otherwise H-covered Ge(001) with a (2×1) reconstruction, reaction CH3* + H* → CH4(g) (recombinative desorption) at facing atoms of two dimer rows (Ge-CH3 and Ge-H), surface cell area 2.56 nm²
functional: transition-state theory on HSE06-D3(BJ)//r2SCAN+rVV10
remark: r2SCAN+rVV10 missed its lab check on barriers
log10 of the rate constant of crossing the barrier in s⁻¹ (300 °C): -7.7
log10 of the rate constant of crossing the barrier in s⁻¹ (400 °C): -4.6
log10 of the rate constant of crossing the barrier in s⁻¹ (500 °C): -2.3

α-cristobalite SiO₂(101) with a single-silanol density of 4.9 nm⁻², reaction O-SiCl3* + H2O2 → O-SiCl2(OOH)* + HCl (co-reactant's ligand exchange; following O-H* + SiCl4 → O-SiCl3* + HCl; the grafted Si is bonded to one O of the surface), 1.63 nm² surface cell
functional: transition-state theory on HSE06-D3(BJ)//r2SCAN+rVV10 with a ωB97M-V cluster correction
remark: r2SCAN+rVV10 missed its lab check on barriers
log10 of the rate constant of crossing the barrier in s⁻¹ (from the adsorbed state, 300 °C): 2.5
log10 of the rate constant of crossing the barrier in s⁻¹ (from the adsorbed state, 400 °C): 3.7